Simulation summary

Crystal	Space group	System	Functional	Remark	Result
alpha-GaN	-	Be on the Ga site adjacent to a F interstitial defect, charge -1, Cs symmetry, atom: the defect's Be, with 1 F and 3 N as neighbours	DFT-r2SCAN	-	Einstein frequency along the stiffest axis (all other atoms fixed) 714 cm-1; Einstein wavenumber along the intermediate principal axis (all other atoms fixed) 542 cm-1; lowest vibrational wavenumber from the single-atom partial Hessian (all other atoms frozen) 521 cm-1
zinc blende GaAs	F-43m, No. 216	B on the Ga site adjacent to O on the As site, charge +1, Cs symmetry, atom: the defect's B, with 1 O and 2 As as neighbours	DFT-r2SCAN	the structure may be metastable in r2SCAN	Einstein frequency along the stiffest axis (all other atoms fixed) 1029 cm-1; Einstein wavenumber along the intermediate principal axis (all other atoms fixed) 494 cm-1; lowest vibrational wavenumber from the single-atom partial Hessian (all other atoms frozen) 363 cm-1
4H-SiC	-	O on the C site, 4H polytype, charge +1, Cs symmetry, atom: the defect's O, with 3 Si as neighbours	RPBE at r²SCAN's lattice	-	Einstein frequency along the stiffest axis (all other atoms fixed) 430 cm-1
monoclinic HfO2	-	Na on the Hf site, charge -3, C1 symmetry, atom: the defect's Na, with 7 O as neighbours	HSE06 at r²SCAN's lattice	-	Einstein frequency along the stiffest axis (all other atoms fixed) 284 cm-1
2H-MoS2	P6_3/mmc, No. 194	O on the S site adjacent to the Mo vacancy, 2H polytype, at the measured lattice, charge -2, C1 symmetry, atom: the defect's O, with 2 Mo as neighbours	DFT-r2SCAN	the structure may be metastable in r2SCAN	Einstein frequency along the stiffest axis (all other atoms fixed) 577 cm-1; Einstein wavenumber along the intermediate principal axis (all other atoms fixed) 447 cm-1; lowest vibrational wavenumber from the single-atom partial Hessian (all other atoms frozen) 316 cm-1
cuprite (Cu2O)	-	N on the O site adjacent to the O vacancy, charge 0, Cs but nearly C2v symmetry, atom: the defect's N, with 4 Cu as neighbours	DFT-r2SCAN	a nearby empty level may soften the modes too much	Einstein frequency along the stiffest axis (all other atoms fixed) 657 cm-1; Einstein wavenumber along the intermediate principal axis (all other atoms fixed) 638 cm-1; lowest vibrational wavenumber from the single-atom partial Hessian (all other atoms frozen) 624 cm-1
sinoite (Si2N2O)	-	N-on-O antisite, charge +1, Cs symmetry, atom: the defect's N, with 2 Si as neighbours	HSE06 at r²SCAN's lattice	-	Einstein frequency along the stiffest axis (all other atoms fixed) 828 cm-1
w-AlN	-	B on the Al site adjacent to Hf on the Al site, charge -1, C1 symmetry, atom: the defect's B, with 3 N, 1 Al and 1 Hf as neighbours	PBEsol at r²SCAN's lattice	the ground state's spin is unsure	Einstein frequency along the stiffest axis (all other atoms fixed) 684 cm-1
BN	F-43m, No. 216	C on the B site adjacent to O on the N site, charge -1, Cs symmetry, atom: the defect's O, with 3 B as neighbours	DFT-r2SCAN	-	Einstein frequency along the stiffest axis (all other atoms fixed) 821 cm-1; Einstein wavenumber along the intermediate principal axis (all other atoms fixed) 812 cm-1; lowest vibrational wavenumber from the single-atom partial Hessian (all other atoms frozen) 516 cm-1
wurtzite ZnO	P6_3mc, No. 186	Ag on the Zn site adjacent to a Li interstitial defect, charge +1, Cs symmetry, atom: the defect's Li, with 3 O, 5 Zn and 1 Ag as neighbours	DFT-r2SCAN	-	Einstein frequency along the stiffest axis (all other atoms fixed) 634 cm-1; Einstein wavenumber along the intermediate principal axis (all other atoms fixed) 454 cm-1; lowest vibrational wavenumber from the single-atom partial Hessian (all other atoms frozen) 362 cm-1
wurtzite BeO	P63mc	interstitial H next to interstitial H, charge 0, C3v symmetry, atom: one of the defect's two H, with 1 H and 3 Be as neighbours	DFT-r2SCAN	-	Einstein frequency along the stiffest axis (all other atoms fixed) 3474 cm-1; Einstein wavenumber along the intermediate principal axis (all other atoms fixed) 1385 cm-1; lowest vibrational wavenumber from the single-atom partial Hessian (all other atoms frozen) 1382 cm-1
theta-Al2O3	C2/m	Ga on Al's site next to N on O's site, charge -1, at a 4-fold site of O, Cs symmetry, atom: the defect's N, with 1 Ga and 3 Al as neighbours	DFT-r2SCAN	-	Einstein frequency along the stiffest axis (all other atoms fixed) 869 cm-1; Einstein wavenumber along the intermediate principal axis (all other atoms fixed) 667 cm-1; lowest vibrational wavenumber from the single-atom partial Hessian (all other atoms frozen) 617 cm-1
β-Ga2O3	C2/m	Ti on Ga's site next to interstitial H, charge +1, at a 6-fold site of Ga, C1 symmetry, atom: the defect's H, with 1 O as neighbours	DFT-r2SCAN	-	Einstein frequency along the stiffest axis (all other atoms fixed) 3282 cm-1; Einstein wavenumber along the intermediate principal axis (all other atoms fixed) 1103 cm-1; lowest vibrational wavenumber from the single-atom partial Hessian (all other atoms frozen) 668 cm-1
c-Si	-	S substitutional adjacent to a Se substitutional, charge +1, C3v symmetry, atom: the defect's S, with 3 Si as neighbours	RPBE at r²SCAN's lattice	-	highest local vibrational mode (LVM) frequency with only this atom allowed to move (64-site supercell, single-k-point sampling) 294 cm-1
ZrHfO4	Pc, No. 7	Si on the Hf site adjacent to Ta on the Hf site, polar orthorhombic phase, Hf and Zr in alternate (001) planes, charge -1, C1 symmetry, atom: the defect's Si, with 3 O as neighbours	PBEsol at r²SCAN's lattice	-	Einstein frequency along the stiffest axis (all other atoms fixed) 411 cm-1
m-ZrO2	-	Ge on the Zr site adjacent to the O self-interstitial, charge +2, at a 3-fold site of O, C1 symmetry, atom: the defect's O with the longer distance to its nearest O, with 1 O and 3 Zr as neighbours	DFT-r2SCAN	-	Einstein frequency along the stiffest axis (all other atoms fixed) 624 cm-1; Einstein wavenumber along the intermediate principal axis (all other atoms fixed) 462 cm-1; lowest vibrational wavenumber from the single-atom partial Hessian (all other atoms frozen) 293 cm-1